Simulation summary

Q: What does DFT (LDA) give for MgNi6As3P (P-6m2) (remark: doubtful: it includes the strain energy of another functional's geometry)?
A: The formation energy is -0.40 eV/atom.